1. potassium erbium oxide KErO2 in R-3m, No. 166, temp. 300 K: DFT-r2SCAN lattice contribution to the thermal conductivity parallel to a 13 W m-1 K-1, b-axis lattice thermal conductivity 13 W m-1 K-1, lattice part of the thermal conductivity along c 4.2 W m-1 K-1
2. AlSb in F-43m: r2SCAN+rVV10 average Al vibrational frequency ω_av 278 cm⁻¹, average Sb vibrational frequency ω_av 121 cm⁻¹